| Formula | Space group | Case | Functional | Remark | Result |
|---|---|---|---|---|---|
| tetragonal ZrSiO<sub>4</sub> | #141 | F<sub>O</sub>–F<sub>O</sub> pair, charge +1, spin 1/2, about C2 symmetry, nucleus: O with 1 Si at 1.61 Å and 2 Zr at 2.14 to 2.20 Å, 2.14 Å from the atom with the most spin, mean of 2 alike | r2SCAN on HSE06 geometries | this charge is never the stable one; the sign means little, as η is near 1 | electric quadrupole interaction constant eQV_zz/h of O-17 -2.67 MHz |
| alpha-Al<sub>2</sub>O<sub>3</sub> | - | La<sub>Al</sub>–O<sub>i</sub> pair, charge -1, spin 1/2, about C1 symmetry, nucleus: O with 2 Al at 1.85 Å, 1 O at 1.87 Å and 1 La at 2.44 Å, part of the defect and with the most spin | r2SCAN on HSE06 geometries | this charge is never the stable one | electric quadrupole interaction constant eQV_zz/h of O-17 -6.18 MHz; integrated spin magnetization in the atom's Voronoi volume 0.488 electrons |
| α-quartz SiO<sub>2</sub> | #154 | Ga<sub>Si</sub>–Mg<sub>Si</sub> pair, charge 0, spin 1/2, about C1 symmetry, nucleus: O with 1 O at 1.33 Å and 1 Mg at 2.13 Å, part of the defect and with the most spin | r2SCAN on HSE06 geometries | - | electric quadrupole interaction constant eQV_zz/h of O-17 17.8 MHz; integrated spin magnetization in the atom's Voronoi volume 0.644 electrons |
| monoclinic HfO2 | P21/c | C on O's site next to Y on Hf's site, charge 0, spin 1/2, on the O site with 3 Hf at a mean 2.08 Å, about C1 symmetry, nucleus: O with 3 Hf at 2.04 to 2.13 Å, 2.71 Å from the atom with the most spin | PBEsol on HSE06 geometries | the sign means little, as η is near 1 | electric quadrupole interaction constant eQV_zz/h of O-17 -0.56 MHz |
| monoclinic ZrO<sub>2</sub> | - | Cl<sub>O</sub>–Ta<sub>Zr</sub> pair, charge 0, spin 1, on the O site with 3 Zr at a mean 2.09 Å, about C1 symmetry, nucleus: O with 3 Zr at 2.15 to 2.21 Å and 1 Ta at 2.16 Å, 2.16 Å from the atom with the most spin | PBEsol on HSE06 geometries | the sign means little, as η is near 1 | electric quadrupole interaction constant eQV_zz/h of O-17 -1.00 MHz |
| HfSiO4 | I41/amd | P on Si's site next to interstitial H, charge -1, spin 1/2, about C1 symmetry, nucleus: O with 1 Si at 1.63 Å and 2 Hf at 2.12 to 2.27 Å, 3.17 Å from the atom with the most spin | HSE06 | this charge is never the stable one; the sign means little, as η is near 1 | electric quadrupole interaction constant eQV_zz/h of O-17 -2.76 MHz; nuclear quadrupole coupling asymmetry η 0.94 |
| beta-Ga<sub>2</sub>O<sub>3</sub> | #12 | Be<sub>Ga</sub>–S<sub>O</sub> pair, charge 0, spin 1/2, on the Ga site with 4 O at a mean 1.84 Å and the O site with 3 Ga at a mean 1.91 Å, about Cs symmetry, nucleus: O with 4 Ga at 1.87 to 2.09 Å, 2.99 Å from the atom with the most spin, mean of 2 alike | r2SCAN on HSE06 geometries | this charge is never the stable one | electric quadrupole interaction constant eQV_zz/h of O-17 -2.51 MHz; integrated spin magnetization in the atom's Voronoi volume 0.019 electrons |
| HfZrO<sub>4</sub> | #7 | La<sub>Zr</sub>–W<sub>Hf</sub> pair, polar orthorhombic phase, Hf and Zr in alternate (001) planes, charge -2, spin 3/2, about C1 symmetry, nucleus: O with 2 Zr at 2.01 to 2.14 Å and 1 W at 2.06 Å, 2.06 Å from the atom with the most spin | PBEsol on HSE06 geometries | the sign means little, as η is near 1 | electric quadrupole interaction constant eQV_zz/h of O-17 -2.09 MHz |
| MgO | Fm-3m | Al on Mg's site next to Ti on Mg's site, charge 0, spin 3/2, about C2v symmetry, nucleus: O with 6 Mg at 2.09 to 2.11 Å, 3.63 Å from the atom with the most spin, mean of 4 alike | r2SCAN on HSE06 geometries | - | electric quadrupole interaction constant eQV_zz/h of O-17 -0.34 MHz; integrated spin magnetization in the atom's Voronoi volume 0.008 electrons |
| C-type Y<sub>2</sub>O<sub>3</sub> | - | Al<sub>Y</sub>–Vac<sub>O</sub> pair, charge +1, spin 1/2, on the Y site with 6 O at a mean 2.28 Å, about C1 symmetry, nucleus: O with 4 Y at 2.21 to 2.35 Å, 2.21 Å from the atom with the most spin | HSE06 | the sign means little, as η is near 1 | electric quadrupole interaction constant eQV_zz/h of O-17 0.77 MHz; nuclear quadrupole coupling asymmetry η 0.95 |
| rutile SnO<sub>2</sub> | #136 | Ni<sub>Sn</sub> defect, charge +1, spin 1/2, about C2v symmetry, nucleus: O with 1 Ni at 1.85 Å and 2 Sn at 2.11 Å, 3.78 Å from the atom with the most spin | DD-PBE0 on HSE06 geometries | the sign means little, as η is near 1 | electric quadrupole interaction constant eQV_zz/h of O-17 9.71 MHz |
| hexagonal La<sub>2</sub>O<sub>3</sub> | #164 | Hf<sub>La</sub>–Vac<sub>La</sub> pair, charge +1, spin 1/2, about C1 symmetry, nucleus: O with 1 O at 1.33 Å and 5 La at 2.75 to 2.95 Å, 1.33 Å from the atom with the most spin | PBEsol on HSE06 geometries | a lower, rearranged state exists; the sign means little, as η is near 1 | electric quadrupole interaction constant eQV_zz/h of O-17 -12.9 MHz |
| tetragonal SrTiO3 | I4/mcm | Tc on Ti's site, charge +2, spin 1/2, about C1 symmetry, nucleus: O with 1 Tc at 1.87 Å, 1 Ti at 2.13 Å and 2 Sr at 2.73 to 2.75 Å, 1.87 Å from the atom with the most spin | DD-PBE0 on HSE06 geometries | some of the distortion may be the host's own; the sign means little, as η is near 1 | electric quadrupole interaction constant eQV_zz/h of O-17 2.83 MHz |
| α-quartz GeO<sub>2</sub> | #152 | F<sub>O</sub>–F<sub>O</sub> pair, charge +1, spin 1/2, about C1 symmetry, nucleus: O with 2 Ge at 1.73 to 1.74 Å, 1.73 Å from the atom with the most spin | r2SCAN on HSE06 geometries | this charge is never the stable one | electric quadrupole interaction constant eQV_zz/h of O-17 -8.81 MHz; integrated spin magnetization in the atom's Voronoi volume 0.066 electrons |
| rutile (TiO<sub>2</sub>) | - | Ru<sub>Ti</sub> defect, charge +3, spin 1/2, about Cs symmetry, nucleus: O with 3 Ti at 1.88 to 1.99 Å, 5.45 Å from the atom with the most spin, mean of 4 alike | r2SCAN on HSE06 geometries | - | electric quadrupole interaction constant eQV_zz/h of O-17 1.39 MHz; integrated spin magnetization in the atom's Voronoi volume 0.001 electrons |
| monoclinic InGaZnO<sub>4</sub> | #10 | N<sub>i</sub> defect, Ga and Zn ordered in rows, charge 0, spin 1/2, about Cs symmetry, nucleus: O with 1 N at 1.34 Å and 2 In at 2.15 Å, 1.34 Å from the atom with the most spin | r2SCAN on HSE06 geometries | the sign means little, as η is near 1 | electric quadrupole interaction constant eQV_zz/h of O-17 10.5 MHz |